Calculated properties

We ran r2SCAN on r2SCAN+rVV10 geometries on an N atom (bonded to 2 C and Nb; N-C 1.45 Å, N-Nb 1.99 Å) of gaseous pentakis(dimethylamido)niobium (Nb(NMe2)5) (molecule in isolation) and found that its net Bader charge of the nitrogen atom in the ground state is -1.27 e and its final-state partial charge on N from Bader analysis, including the charge of the core hole is -1.19 e.
When TaRhSi [Pnma] (geometry optimized at the r²SCAN level, axis convention b < a < c) is calculated with PBEsol + Boltzmann transport with a constant mean free path (remark: not checked against measurements), the transverse Lorentz-force magnetoresistance Δρ/ρ (mean over three axes, B × MFP = 100 T nm) is 2.6 %, the transverse Lorentz-force magnetoresistance Δρ/ρ (mean over three axes, B × MFP = 1000 T nm) is 92 %, the orbital LMR at B × MFP = 100 T nm (mean of three axes) is 1.1 % and the orbital LMR at B × MFP = 1000 T nm (mean of three axes) is 24 %.
When an isolated pair of neutral C and Ne atoms (lowest electronic state found, relative to the separate atoms) is calculated with scalar-relativistic ωB97M-V (remark: not checked against measurements), the pair potential V(r) at r = 2.2 Å is 0.091 eV and the pair potential V(r) at r = 2.4 Å is 0.026 eV.
We ran DFT-r2SCAN on an O atom (bonded to 1 In, 1 Ga and 1 Zn; 4.00 Å from the defect) at an O vacancy (charge +2; the missing O was bonded to 1 In and 2 Zn; nearest metals Zn at 1.9 Å, Zn at 2.3 Å, In at 2.4 Å, Zn at 3.3 Å and In at 3.3 Å) in amorphous InGaZnO₄ cooled from the melt at 270 K/ps (remark: not checked against measurements; a learned potential made the glass; without the cell's charged background, about 0.2 eV higher per unit of positive charge; with the core hole its sign may differ) and found that its initial-state O 1s core-level shift (CLS) from the mean O binding energy in the defect-free film is -0.09 eV and its initial-state O 1s core-level binding energy shift relative to the same atom in the defect-free structure is -0.10 eV.
We ran transition-state theory on ωB97M-V//r2SCAN+rVV10 with a CCSD(T) cluster correction on the etch step (*O)2SiF2 + H2O(g) → (*O)SiF2(OH) + *OH (H2O breaking the Si-O back bond; once the site has reacted with 1 HF) on α-cristobalite SiO₂(101) with a single-silanol density of 4.9 × 10^14 cm⁻² (in-plane supercell area: 1.63 nm2) (remark: r2SCAN+rVV10 missed its lab check on barriers; a higher saddle may lie on the way) and found that its base-10 logarithm of the forward rate per unoccupied site in s⁻¹, from the gas at 1 Torr, 25 °C is -12.9, its base-10 logarithm of the forward rate per unoccupied site in s⁻¹, from the gas at 1 Torr, 250 °C is -6.7, its base-10 logarithm of the forward rate per unoccupied site in s⁻¹, from the gas at 1 Torr, 600 °C is -3.3, its log10(k/s⁻¹) from the adsorbed state at 25 °C is -12.1, its log10(k/s⁻¹) from the adsorbed state at 250 °C is -1.7 and its log10(k/s⁻¹) from the adsorbed state at 600 °C is 3.8.
We ran ωB97M-V/SMD//B3LYP-D4 with no outer waters on [MoO₃(C₂H₃O₂)₂(H₂O)]²⁻(aq) (distorted octahedral, singlet, ligand bound by 2 carboxyl O; ligand, in any protonation state: acetate) and found that its highest occupied molecular orbital (HOMO) energy is -9.834 eV, its lowest unoccupied MO energy (orbital may be spatially diffuse) is 0.893 eV, its implicit-solvent free energy of solvation is -827.2 kJ/mol and its molecular dipole moment referenced to the center of mass is 9.90 D.
We ran r2SCAN+rVV10 on the band of the twist of SiH2 bonded to C and Si (mixed with the rock of CH3 bonded to Si; one mode per cell) at the reacting site after the step SiH3CH3(g) → SiH2CH3* + H* (at the two atoms of one dimer (bare Si and bare Si)) on adsorbate-free Si(001)-(2x1) (slab model with a cell area of 2.4 nm²) (remark: the product may have lower forms) and found that its ω_harm is 606 cm^-1 and its harmonic wavenumber after deuteration (H → D) is 448 cm^-1.
When a Ga atom (bonded to 4 O; 3.94 Å from the defect) at interstitial H (charge -1; as a hydroxyl; nearest metals Zn at 2.4 Å, Ga at 2.4 Å, Ga at 2.9 Å, Ga at 3.1 Å and Ga at 3.6 Å) in amorphous GaZnO_x (Ga/Zn = 5/1) is calculated with LAK on r2SCAN geometries (remark: such values missed their lab check; a learned potential made the glass; metals trap two of the electrons, and in HSE06 such forms are almost never as stable as charge +1; includes a lasting rearrangement of the glass), the ⁷¹Ga quadrupolar coupling constant C_Q is -16.7 MHz.
We ran r2SCAN on r2SCAN+rVV10 geometries on one H2O molecule in OSG network (SiCOH) of composition Si₃₀C₁₀O₅₅H₃₀ with a third as many CH3 groups as silicon atoms (remark: not checked against measurements; the glass is a bond-switching model) and found that its incorporation energy at the lowest-energy site (relative to the isolated gas species, negative if bound, median of 5 supercells) is -0.34 eV.
We ran r2SCAN-D4//ωB97X-D3(BJ) on the reaction CuCl(PH₃)(g) + e⁻ → Cu(PH₃)(g) + Cl⁻(g) (remark: not checked against measurements) and found that its thermochemical threshold at 0 K is 1.47 eV.
We ran DFT-r2SCAN on the fcc Cu(111) / 3 atomic planes of N-terminated rock-salt TiN(111) / hcp Ru(0001) junction (listed from the bottom up, matched at 13:9:12 surface cells, strained by up to 2.5%, each crystal's close-packed rows turned from the last one's by 14° then 30°) (remark: an idealized interface) and found that its interlayer gap between the lower Cu and the TiN is 1.73 Å, its minimum Cu-N distance at the interface between the lower Cu and the TiN is 1.92 Å and its minimum Cu-Ti distance at the interface between the lower Cu and the TiN is 2.79 Å.
We ran PBE0-D3(BJ) on the gas-phase reaction NH2CH2CH2NH2 → CH2CH2NH2 + NH2 (remark: not checked against measurements) and found that its enthalpy change for the reaction at 298 K is 352.7 kJ/mol and its entropy change on reaction at a temperature of 298 K and a pressure of 1 bar is 175 J/(mol K).
When the NiCl₂* + H* -> NiCl* + HCl* step on the Si-terminated NiSi₂(111) slab is calculated with RPBE//rev-vdW-DF2 (remark: this method puts whole depositions too far uphill), the ΔE_r (each adsorbed species calculated separately) is 0.27 eV.
When an O atom (bonded to 2 Ga and 1 Zn; 3.42 Å from the defect) at an O vacancy (charge 0; the missing O was bonded to 1 Ga and 3 Zn; nearest metals Zn at 1.5 Å, Zn at 1.6 Å, Zn at 1.9 Å, Ga at 2.6 Å and Zn at 3.1 Å) in amorphous In-Ga-Zn-O (In:Ga:Zn = 1:3:6) is calculated with LAK on r2SCAN geometries (remark: such values missed their lab check; a learned potential made the glass; includes a lasting rearrangement of the glass), the nuclear quadrupole coupling constant C_Q of ¹⁷O is -4.34 MHz.
When the reaction Si-O + H2O → Si-OH + H-O of one molecule with one Si-O bond in amorphous phase of Y₂Si₂O₇ (for cleavage of an individual 1.62 Å Si–O bond chosen for a low-lying transition state, target Si bearing 4 O, departing O shared by 1 Si and 2 Y at 94° and 126° to that bond) is calculated with r2SCAN+rVV10 (remark: not checked against measurements; a learned potential made the glass; other bonds change too; the search is unsure in glasses with a metal), the reactant complex energy with respect to the isolated molecule and the empty glass is -1.13 eV.
We ran PBE0-D3(BJ)//ωB97X-D3(BJ) on the gas-phase ion-pair formation e⁻ + Me2O → CH2OMe⁺ + H⁻ + e⁻ (parent molecule: dimethyl ether) (remark: not checked against measurements) and found that its thermochemical threshold at 0 K is 10.43 eV.